Computed values

| Formula | Symmetry | Method | High-frequency dielectric constant ε∞ (r2SCAN) |
|---|---|---|---|
| SrZn2O3 | Immm | DFT-r2SCAN | 4.15 |
| AlSnF5 | Immm | DFT-r2SCAN | 2.50 |
| Sr3Ge2O7 | I4/mmm | DFT-r2SCAN | 3.93 |
| cubic Ag2WO4 | - | DFT-r2SCAN | 4.34 |
| BaMgF4 | Cmc21 | DFT-r2SCAN | 2.23 |
| hexagonal Mg3BN3 | - | DFT-r2SCAN | 3.84 |
| CuMg2GaSe4 | I-42m | DFT-r2SCAN | 6.13 |
| CaNdYBeO5 | Pna21 | DFT-r2SCAN | 4.15 |
| Ba6SnNb4O18 | R-3m | DFT-r2SCAN | 4.51 |
| β-Y2Si2O7 | C2/m | DFT-r2SCAN | 3.06 |
| Ca2CdP2 | Cmc21 | DFT-r2SCAN | 8.30 |
| chalcopyrite MgSnP2 | - | DFT-r2SCAN | 8.09 |
| YSc3S6 | R-3 | DFT-r2SCAN | 6.67 |
| Cu3TaTe3S | R3m | DFT-r2SCAN | 8.18 |
| Ca2Sn3O8 | C2/m | DFT-r2SCAN | 3.45 |
| Tl2Ti4O9 | C2/m | DFT-r2SCAN | 5.23 |